First-principles data

Q: What does DFT (r2SCAN) give for Sr3Co2Ge7 in Cmmm, orthorhombic?
A: The NN Co–Ge separation is 2.34 Å and the NN Sr–Ge separation is 3.08 Å.

Q: What does DFT (r2SCAN) give for Sm2Mo4O15 in P-1, triclinic?
A: The average atomic basin volume of samarium from Bader analysis is 15.1 Å^3, the average atomic basin volume of molybdenum from Bader analysis is 10.5 Å^3 and the average atomic basin volume of oxygen from Bader analysis is 16.3 Å^3.

Q: What does DFT (r2SCAN) give for Mn2WGe in I4/mmm?
A: The ratio of absorption cross-section to particle volume for a small sphere suspended in water at wavelengths of 400 to 700 nm is 13 μm²/μm³ and the ratio of absorption cross-section to particle volume for a small sphere suspended in water at wavelengths of 700 to 1350 nm is 4.0 μm²/μm³.

Task: estimate the DFT (r2SCAN) result for Ca3Mg2Zn2 in C2/m, monoclinic.
Answer: elastic modulus c46 -1.9 GPa

Q: What does DFT (r2SCAN) give for Li4Ca3Si2N6 in C2/m, monoclinic?
A: The mean Bader effective charge Q_B of Li is 0.86 e, the mean Bader effective charge Q_B of Ca is 1.47 e, the mean Bader effective charge Q_B of Si is 3.09 e and the mean Bader effective charge Q_B of N is -2.34 e.

Task: estimate the r²SCAN+rVV10 result for Cs2TlYCl6 in P21/c, monoclinic.
Answer: formation energy from the elements -2.31 eV/atom

Q: What does r²SCAN + SOC give for GaSeF in Pnnm, orthorhombic?
A: The r²SCAN energy gap with spin-orbit interaction is 3.04 eV.

Task: estimate the r²SCAN+rVV10 result for C7H15ClN2O4 in P1, triclinic.
Answer: average atomic basin volume of carbon from Bader analysis 7.8 Å^3, average atomic basin volume of hydrogen from Bader analysis 5.6 Å^3, average atomic basin volume of oxygen from Bader analysis 16.9 Å^3, average atomic basin volume of nitrogen from Bader analysis 9.9 Å^3 and average atomic basin volume of chlorine from Bader analysis 5.4 Å^3

Q: What does DFT (r2SCAN) give for Ti5Ta2FeCo2 in P4/mbm, tetragonal?
A: The formation energy from the elements is -0.10 eV/atom.

Task: estimate the r²SCAN+rVV10 result for C6H15F4NS in P-1, triclinic.
Answer: C 2p electron count per atom (filled states) 3.1, normalized first moment of the occupied C 2p projected density of states about the VBM -4.30 eV, H 1s electron count per atom (filled states) 0.7, normalized first moment of the occupied H 1s projected density of states about the VBM -4.59 eV, N 2p electron count per atom (filled states) 3.4 and normalized first moment of the occupied N 2p projected density of states about the VBM -4.59 eV

Q: What does DFT (r2SCAN) give for PrMnB4 in Pbam?
A: The V_zz(Mn) is -4.51 ×10²¹ V/m², the quadrupole asymmetry parameter for manganese is 0.61, the magnitude of e²qQ/h at the Mn site is 36.0 MHz and the highest zero-field quadrupole resonance frequency of the Mn nuclei is 10.2 MHz.

Task: estimate the r²SCAN+rVV10 result for La6Co2N in C2/m.
Answer: NN La–Co separation 2.36 Å and NN La–N separation 2.40 Å